{"formula": "amorphous InGaZnO4 (a-InGaZnO4)", "case": "Zn atom (bonded to 4 O; 2.90 Å from the defect) at an O vacancy (charge +2; the missing O was bonded to 1 In and 2 Ga; nearest metals Ga at 1.9 Å, Ga at 2.2 Å, In at 2.3 Å, Zn at 2.8 Å and Zn at 2.9 Å)", "xc": "LAK on r2SCAN geometries", "remark": "such values missed their lab check; a learned potential made the glass", "⁶⁷Zn quadrupole coupling C_Q (eQV_zz/h) [MHz]": -18.8}
{"formula": "amorphous indium gallium zinc oxide with an atomic ratio of In:Ga:Zn = 1:1:4", "case": "Zn atom (bonded to 4 O; 2.66 Å from the defect) at interstitial H (charge -1; as a hydroxyl; nearest metals In at 2.5 Å, Zn at 2.7 Å, Zn at 2.7 Å, Zn at 2.7 Å and Zn at 2.7 Å)", "xc": "HSE06 on r2SCAN geometries", "remark": "such values missed their lab check; a learned potential made the glass; metals trap two of the electrons, and in HSE06 such forms are almost never as stable as charge +1; includes a lasting rearrangement of the glass; the sign means little, as η is near 1", "⁶⁷Zn quadrupole coupling C_Q (eQV_zz/h) [MHz]": -23.4}